Simulation summary

crystal & space group & case & theory & remark & result \\
\hline
WTi$_3$Mo$_2$C$_6$ & No. 12 & (100) facet, 9.2 Å thin film & GGA-PBEsol & - & work function 4.14 eV \\
MgY$_2$CoO$_6$ & No. 148 & (11$\bar{2}$0) facet, 8.1 Å thin film & HSE06 hybrid DFT & doubtful: it includes the strain energy of another functional's geometry & surface energy 1.11 J/m² \\
Rh2In3 & P-3m1 & (0001) surface, 16.4 Å film & r2SCAN+SOC & - & surface energy 1.02 J/m² \\
AuInTe2 & - & neutral Au vacancy in a sheet, 32-atom cell & GGA-PBEsol & doubtful & calculated widest gap near the Fermi level 0.547 eV \\
CaLa$_2$Te$_3$ & - & slab cut parallel to the (10$\bar{1}$0) plane, slab thickness ca. 12 Å, Miller indices {211} referred to the underlying cubic lattice & r2SCAN meta-GGA & - & density of states within about 0.2 eV of the Fermi level 0.691 states/eV per atom \\
Ba2Hf3O8 & C2/m & (110) surface, 5.7 Å film & r2SCAN meta-GGA & - & surface energy 0.99 J/m² \\
HfRuSb & F-43m & (110) surface, 8.8 Å film & HSE06 hybrid DFT & doubtful: it includes the strain energy of another functional's geometry & surface energy 1.54 J/m² \\
Ca$_3$V$_2$O$_8$ & No. 166 & - & r2SCAN meta-GGA & doubtful & hole mass (harmonic mean over directions) 1.992 m_e \\